First-principles data

1. Cu4Zn2SnGeSe8 (space group Amm2): DFT-HSE06 (remark: doubtful: it includes the strain energy of another functional's geometry) energy of mixing from Cu2ZnSnSe4 and Cu2ZnGeSe4 in the I-42m structure 3.885 meV/atom